| compound | system | theory | remark | result |
|---|---|---|---|---|
| amorphous Si<sub>3</sub>N<sub>4</sub> bearing fluorine and NH in a rearranged geometry | one impact of a neutral 25 eV He atom, normal incidence, aimed 0.1 Å from the highest Si atom, on a line passing 0.69 Å from an F 0.6 Å above the top and 0.10 Å from an Si 0.8 Å below the top, slab at 0 K | RPBE on r2SCAN geometries | not checked against measurements; one trajectory, not a mean; a learned potential made the glass | total-energy difference, final state (relaxed slab, departed species at rest) minus initial state (undisturbed slab, free projectile) 2.50 eV |
| first transition state in the aqueous oxidation of the Si-H bond of Si(SiH3)2F-H (a cluster model of silicon) by H2O2 with HCl | 3 further explicit waters, etchant at 1 mol/L, its parts already together, multistep oxidation; at this point: Si-O forms and H transfer | B3LYP-D4/C-PCM | - | internuclear distance of the scissile Si–H bond to the leaving group 1.487 Å; abs(ν<sub>imag</sub>) 370 cm⁻¹; Si···O distance for the bond being formed 2.058 Å; angle between the forming bond and the leaving-group bond 79 ° |
| a-InGaZnO<sub>4</sub> (6.9 OH/nm²) | band of the antisymmetric deformation of CH3 bonded to C (4 modes per cell) at the reacting site after the step O-AlMe(OiPr)* + H2O → O-Al(OH)(OiPr)* + CH4 (earlier: AlMe2(OiPr) monomer binds at O-H and loses Me as CH4), cell covering 1.2 square nanometres | r2SCAN+rVV10 | such values missed their lab check in r2SCAN+rVV10; one small patch, and a learned potential made the glass; the product may have lower forms | lower end of the band's harmonic frequency range 1468 cm⁻¹; highest harmonic normal-mode frequency within the band 1500 cm⁻¹ |
| (101)-oriented alpha-cristobalite SiO<sub>2</sub> with a silanol number of 4.9 OH/nm2 (all single silanols) | reaction O-InMe(dmp)* + NH3 → O-In(NH2)(dmp)* + CH4 (co-reactant's ligand exchange; following O-H* + InMe2(dmp) → O-InMe(dmp)* + CH4; the grafted In is bonded to one O of the surface; dmp = 3-dimethylaminopropyl), calculated in a cell of 1.63 square nanometers | HSE06-D3(BJ)//r2SCAN+rVV10 | not checked against measurements | pre-reaction adsorption energy (negative = energetically favorable) -0.71 eV; final-state energy with the by-product desorbed, referenced to the isolated reactants (best site found) -0.58 eV |
| SiF<sub>3</sub> on Rh(100) | - | rev-vdW-DF2 | - | nearest-neighbour Si_ads–Rh_surf distance 2.30 Å; max. F-Si bond length (adsorbate) 1.62 Å |
| amorphous In-Zn oxide (In:Zn = 5:1) | O atom (bonded to 4 In; 3.59 Å from the defect) at an O vacancy holding two H (charge +2; as one H on metal and a hydroxyl; the missing O was bonded to 2 In and 1 Zn; nearest metals Zn at 1.9 Å, In at 2.3 Å, In at 2.5 Å, Zn at 2.7 Å and In at 3.4 Å) | HSE06 on r2SCAN geometries | such values missed their lab check; a learned potential made the glass | oxygen-17 quadrupolar coupling C_Q 3.78 MHz |
| Cs/1H-MoTe<sub>2</sub> free-standing monolayer with one Te2 double vacancy, both Te atoms of a column removed (one Cs atom) | at the energy maximum along the penetration reaction coordinate | r2SCAN+rVV10 | - | deformation energy of the sheet 2.30 eV |
| dissociation of adsorbed TaF<sub>5</sub> into adsorbed TaF<sub>4</sub> and F on the H-covered, Si-terminated TaSi<sub>2</sub>(10-12) surface (13.8 H nm⁻²) | 1.53 nm² of surface per periodic cell | r2SCAN+rVV10//rev-vdW-DF2 | the same calculation in rev-vdW-DF2 missed its lab check on clean surfaces' barriers; the layer rearranges into a higher form than its reference, and a lower one may exist; it binds differently on the clean surface | E<sub>TS</sub>(covered) − E<sub>TS</sub>(clean), both relative to the gas phase 0.60 eV |